I41/amd YPO4(100) on a P63/mmc InSe(0001) substrate by r2SCAN+rVV10 -> work of separation per unit area 0.286 J m⁻², minimum interfacial distance 3.06 angstrom, dipole potential step across the interface 0.00498 eV
Al6Ni4SiZn3 [#194] by r2SCAN meta-GGA -> bulk elastic modulus 131 GPa
P63/mcm Y5Si3(0001) on a P63/mmc AuSn(0001) substrate by r2SCAN+rVV10 -> minimum interfacial distance 2.45 angstrom
Fm-3m Cu(111) on R-3c Al2O3(0001), fit 2 by r2SCAN+rVV10 -> minimum interfacial distance 2.37 angstrom, dipole potential step across the interface 0.396 eV
Fm-3m Al(111) on a F-43m AlSb(111)B substrate, lattice match 3 by r2SCAN+rVV10 (remark: this method failed a lab check: work of separation) -> work of separation per unit area 1.05 J m⁻²
I4/mmm TiH2(101) on a F-43m BeS(110) substrate by r2SCAN+rVV10 -> minimum interfacial distance 1.52 angstrom, dipole potential step across the interface -0.220 eV
film of Fm-3m CaO(100) on I4/mmm Ca4Sb2O(001) by r2SCAN+rVV10 with HSE06 band edges -> VBO (CaO − Ca4Sb2O) -2.56 eV, CBO (CaO − Ca4Sb2O) 1.38 eV
bilayer with WSSe on top of PtSSe by r2SCAN+rVV10 with HSE06 band edges -> CBO (WSSe − PtSSe) 0.536 eV
single-layer MoSe2 contacted by Mg(0001) by r2SCAN+rVV10 -> unrelaxed work of adhesion 0.433 J m⁻², out-of-plane spacing between the 2D layer and the electrode 2.82 angstrom, contact work function 3.96 eV, vacuum level change (sheet-covered minus bare surface) 0.453 eV
Pmc21 ScAlN2(110) [wurtzite (10-10)] on F-43m BAs(110) by r2SCAN+rVV10 -> work of separation per unit area 2.54 J m⁻², minimum interfacial distance 1.54 angstrom, dipole potential step across the interface -2.89 eV
Hf3LiRe2 [#164] by r2SCAN meta-GGA -> heat of formation -0.22 eV/atom
HfTi2Ta3 [P3m1] by r2SCAN meta-GGA -> heat of formation 0.10 eV/atom
P21/m ZrTe3(10-1) on a P63/mmc MoTe2(0001) substrate by r2SCAN+rVV10 (remark: this method failed a lab check: work of separation) -> work of separation per unit area 0.320 J m⁻²
Ru(0001) in contact with La2SiO5(100) by r2SCAN+rVV10 with HSE06 band edges -> n-type Schottky barrier 2.68 eV
BeZn2P2 [P1] by r2SCAN meta-GGA -> bulk elastic modulus 76 GPa
film of Fm-3m LiBr(100) on C2/c Li3TaO4(001) by r2SCAN+rVV10 with HSE06 band edges -> VBO (LiBr − Li3TaO4) 1.18 eV, CBO (LiBr − Li3TaO4) 1.16 eV
Dy/InAlP2(110) stack by r2SCAN with HSE06 band edges (remark: this method failed a lab check: a barrier's change between two contacts on one III–V crystal; this method failed a lab check: a barrier's change between two nitrides or other such compounds on Si or Ge; 4f levels left out) -> n-type Schottky barrier 0.650 eV, p-type Schottky barrier 1.58 eV
Fm-3m CaF2(111) on a P-3m1 Nd2O3(01-11) substrate, lattice match 2 by r2SCAN+rVV10 -> work of separation per unit area 1.07 J m⁻², minimum interfacial distance 2.26 angstrom, dipole potential step across the interface -0.311 eV
Fm-3m CaF2(111) on a Cmcm AgCuS(001) substrate by r2SCAN+rVV10 -> work of separation per unit area 0.518 J m⁻², minimum interfacial distance 2.15 angstrom, dipole potential step across the interface -1.01 eV
P6/mmm YSi2(10-11) on a Pnma NiSi(001) substrate by r2SCAN+rVV10 -> work of separation per unit area 2.20 J m⁻², minimum interfacial distance 2.32 angstrom, contact potential difference V_CPD -0.530 eV
Ca5Ge3/SiGe(001) stack by r2SCAN with HSE06 band edges -> n-type Schottky barrier 0.518 eV, p-type Schottky barrier 0.517 eV
P6/mmm ScB2(0001) on a P63mc GaN(10-10) substrate, lattice match 2 by r2SCAN+rVV10 -> minimum interfacial distance 2.28 angstrom, dipole potential step across the interface 0.0639 eV
P63/mmc Ti(10-11) on a P63mc InN(10-10) substrate by r2SCAN+rVV10 (remark: this method failed a lab check: work of separation) -> work of separation per unit area 4.66 J m⁻²
film of P63mc CdSe(10-10) on I4/mmm BaO2(110) by r2SCAN+rVV10 with HSE06 band edges -> VBO (CdSe − BaO2) 0.127 eV, CBO (CdSe − BaO2) -2.27 eV
B6GaTa2Zr2 [#166] by r2SCAN meta-GGA -> mean atomic volume 11.3 A^3/atom
I4/mcm Mo5Ge3(101) on R-3 ZnSnF6(01-12) by r2SCAN+rVV10 with HSE06 band edges (remark: this method failed a lab check: a barrier's change between two metals on one substrate) -> n-type Schottky barrier 0.550 eV, p-type Schottky barrier 5.78 eV
film of Pm-3m ScPd3(100) on P-3m1 SrZn2P2(10-11) by r2SCAN+rVV10 with HSE06 band edges (remark: this method failed a lab check: a barrier's change between two metals on one substrate) -> n-type Schottky barrier 1.06 eV, p-type Schottky barrier 0.388 eV
TaC on GaP(110) by r2SCAN with HSE06 band edges (remark: this method failed a lab check: a barrier's change between two contacts on one III–V crystal; this method failed a lab check: a barrier's change between two nitrides or other such compounds on Si or Ge) -> n-type Schottky barrier 0.829 eV, p-type Schottky barrier 1.40 eV
film of R-3m Bi2Te3(0001) on I-42d CuBS2(101) by r2SCAN+rVV10 with HSE06 band edges -> VBO (Bi2Te3 − CuBS2) -0.0402 eV, CBO (Bi2Te3 − CuBS2) -2.51 eV
Fm-3m CaF2(111) on an Amm2 BaTiO3(100) substrate, lattice match 3 by r2SCAN+rVV10 -> work of separation per unit area 0.834 J m⁻², minimum interfacial distance 2.00 angstrom, dipole potential step across the interface -0.0563 eV
P-3m1 SnS2(0001) on Imma Zn2SnO4(101) [spinel (111)] by r2SCAN+rVV10 with HSE06 band edges -> VBO (SnS2 − Zn2SnO4) -1.04 eV, CBO (SnS2 − Zn2SnO4) -1.58 eV
Hf6Al2O [Fm-3m] by r2SCAN meta-GGA -> mean atomic volume 18.4 A^3/atom